1. BaLa2Pt (R-3m): TM DOS within ~0.2 eV of EF 1.368 states/eV per atom, mean Fermi velocity ⟨vF⟩ 2.132 10⁵ m/s